Computed values

Task: estimate the r²SCAN result for Rh$_3$PtGa$_2$ (P2/m) (+1% isotropic strain within the (001) plane).
Answer: V/N 14.1 Å³/atom

Q: What does MACE-MPA-0 (machine-learned potential) give for Cd$_2$HfSnO$_6$ (R3) (+1.5% isotropic strain within the (0001) plane)?
A: The V/N is 13.1 Å³/atom.

Task: estimate the HSE06 result for FeSi (Pm-3m) (at a pressure of 12 GPa).
Answer: V/N 9.6 Å³/atom

Task: estimate the r²SCAN result for HfTiN$_2$O (I4mm).
Answer: V/N 15.7 Å³/atom